Calculated properties

We ran TASK on r2SCAN geometries on GaAlAs₂ (space group P-4m2) in which C replaces 1.56% of the As atoms (3.4×10²⁰ cm⁻³) (atomically ordered alloy, neutral dopants on a regular lattice, r2SCAN cell of the dopant-free crystal, SOC off) (remark: the same calculation in HSE06 missed its lab check) and found that its theoretical change in Eg on adding as many holes to the undoped host in jellium is 0.007 eV, its Drude effective mass of the pure host with as many valence-band holes on a homogeneous negative background is 0.465 m0 and its unscreened plasma frequency ħω_p (undoped host, same hole density, compensating jellium) is 1.01 eV.
We ran r²SCAN on BAs (F-43m) with 6.25% of the As atoms replaced by O (2.3×10²¹ cm⁻³) (ordered neutral dopants, lattice constants fixed at pristine r2SCAN values, dopant site symmetry mm2, SOC neglected) (remark: not checked against measurements; one dopant per cell can't show mixed charge states) and found that its number of free carriers per dopant atom in the host bands is 0.00.
We ran HSE06-D3(BJ)//r2SCAN+rVV10 with a ωB97M-V cluster correction on the reaction Cl(g) + H* → HCl(g) (abstraction by a radical) at a surface C atom on (110) diamond surface with H coverage (surface cell area 1.07 nm²) (remark: not checked against measurements) and found that its ΔE_rxn from the separated reactants to the separated products is -0.17 eV.
When the reaction Ge-Se + HF → Ge-F + H-Se of one molecule with one Ge-Se bond in amorphous GeSe (at one 2.37 Å bond picked as typical, with the attacked Ge bonded to 2 Se and 2 Ge, and the leaving Se to 2 Ge at an angle of 107° to the bond) is calculated with r2SCAN on r2SCAN+rVV10 geometries (remark: barely checked against measurements; a learned potential made the glass; probably about 0.2 eV too low, to judge by coupled cluster on molecules), the saddle-point energy (isolated molecule + pristine glass taken as zero) is 1.22 eV.
When the metathesis reaction RuOF₄ + AlI₃ → RuOF₃I + AlFI₂ in the gas phase is calculated with transition-state theory with Eckart tunneling on ωB97M-V//ωB97X-D3(BJ) (remark: not checked against measurements; in ωB97M-V at 300 °C it's limited by collisions, so only an upper bound; overstated, as the saddle lies below the reactants), the decadic logarithm of the reaction rate constant in cm³ per molecule per second at 100 °C in the high-pressure limit is -9.7, the decadic logarithm of the reaction rate constant in cm³ per molecule per second at 200 °C in the high-pressure limit is -9.7, the decadic logarithm of the reaction rate constant in cm³ per molecule per second at 300 °C in the high-pressure limit is -9.6 and the decadic logarithm of the reaction rate constant in cm³ per molecule per second at 400 °C in the high-pressure limit is -9.6.
We ran HSE06 on r2SCAN geometries on an O atom (bonded to 4 In at 2.13 to 2.24 Å) in amorphous phase of In-Ga-Zn-O with 10:1:1 cation stoichiometry (defect-free quenched configuration #5) (remark: such values missed their lab check; a learned potential made the glass) and found that its electric quadrupole coupling constant C_Q of the O-17 nucleus is -2.39 MHz.
When gaseous Ga(NMe2)3 (name: tris(dimethylamido)gallium) is calculated with G0W0@ωB97X-D3(BJ)//ωB97X-D3(BJ), the vertical ionization energy from occupied level 1 (counted from the HOMO, degenerate levels as one) is 7.9 eV.
We ran ωB97M-V/SMD//B3LYP-D4 on aqueous HF-assisted H₂O₂ oxidation of the Ge-H bond of GeH₂(SiH₃)-H, a cluster model for SiGe (one-step oxidation by 1 molar preassociated etchant with 3 added explicit waters) (remark: this method missed its lab check; B3LYP-D4 and ωB97M-V disagree, so the saddle may be misplaced; probably too high, as this functional overestimates saddles with a long O-O bond; ωB97M-V's barriers for Ge and SiGe are far above those from measured etch rates) and found that its electronic part (gas phase) of the Gibbs activation barrier at 25 °C is 125.1 kJ mol⁻¹, its solvation contribution to the Gibbs free energy of activation (implicit solvent, 25 °C) is -7.4 kJ mol⁻¹, its vibrational zero-point term in the activation Gibbs energy at T = 25 °C is -10.1 kJ mol⁻¹, its thermal correction to ΔH‡ at 25 °C (ZPE not included) is 2.0 kJ mol⁻¹ and its ΔG‡ − ΔH‡ at 25 °C (entropic term, −TΔS‡) is 43.1 kJ mol⁻¹.
When CH2 adsorbed on Ir(111) precovered with 3.1 acac per nm² (1.61 nm² cell, acac: acetylacetonate) is calculated with optB88-vdW//rev-vdW-DF2 (remark: the same calculation in rev-vdW-DF2 missed its lab check on clean surfaces; the layer rearranges into a lower form than its reference; the layer has a lower arrangement that the search missed; the search may have missed a lower arrangement of the layer), the E_f (vs. CH₄(g), H₂(g)) is 1.07 eV.
When the band of the umbrella of CH3 bonded to Pt (the lower in wavenumber of 2 such; 2 modes per cell) at the reacting site after the step Pt(MeCp)Me3 → C9H15Pt* + H* (Pt(MeCp)Me3 dissociates at a C-H bond of the ring's methyl) on Ru(0001), with a quarter layer of O in hcp hollows (2×2) (1.0 nm² cell) is calculated with GGA-PBEsol (remark: not checked against measurements; the product may have lower forms), the infrared band strength per cell for out-of-plane polarisation is 2.9 km/mol.
We ran r2SCAN + harmonic transition-state theory on a Si dangling bond (backed by two O and one Si) near the interface of SiO2 on Si0.75Ge0.25(110) strained to Si (1.4 Å into the amorphous SiO2 from interface 1, total charge 0, reaction: Si• + NH3 → Si-NH2 + H) (remark: one path at one site in one model; the bonds that change differ from those named; the released atom ends up bonded, not free; only one step of a longer route, starting from an intermediate; only H's modes are counted; no tunnelling; not checked against measurements) and found that its reverse-rate isotope ratio, H over D, at T = 125 °C is 1.8 and its reverse-rate isotope ratio, H over D, at T = 400 °C is 1.6.
We ran ωB97M-V//ωB97X-D3(BJ) on the gas-phase reaction Ni(allyl)Cp + SiH(CH₃)₃ → NiHCp + Si(CH₂CHCH₂)(CH₃)₃ (remark: not checked against measurements; part of the path wasn't followed, so the barrier may be higher) and found that its enthalpic barrier at 298 K from infinitely separated reactants along the singlet reaction path is 99.7 kJ mol⁻¹.
When the gas-phase ligand exchange NiCp(NO) + Al(CH3)3 → Ni(CH3)(NO) + Al(CH3)2Cp is calculated with ωB97M-V//ωB97X-D3(BJ) (remark: not checked against measurements; spin-contaminated), the 298 K enthalpy of the transition structure for elementary step 1 of 2 on the singlet PES relative to infinitely separated reactants is -2.5 kJ mol⁻¹.
We ran DD-RSH-CAM on interstitial cobalt in γ-InSe [#160] and found that its nearest-neighbor Co-Se distance (charge state +2) is 2.43 angstrom and its nearest-neighbor Co-Se distance (charge state +1) is 2.64 angstrom.
We ran r2SCAN+rVV10 with HSE06 band edges on nitrogen at the selenium position in orthorhombic Sb₂Se₃ (substitutional on Wyckoff site 4c, surrounded by 3 antimony atoms at a mean 2.87 Å, atoms taken from and returned to the pure elements) (remark: not checked against measurements) and found that its ΔHf (EF = E_VBM + Eg/2) is 2.01 eV and its favored charge state for the Fermi level at the gap center is -1 e.
When manganese at the yttrium position in C-type Y₂O₃ (Y site, CN = 6 (O), d_avg = 2.28 Å, M = 4 μB (q = +2), 3 μB (q = +1)) is calculated with HISS (remark: the same atoms are lower as another defect; the host also self-traps holes; such values missed their lab check), the vertical photoionisation energy for hole release from charge state +2 is 1.99 eV.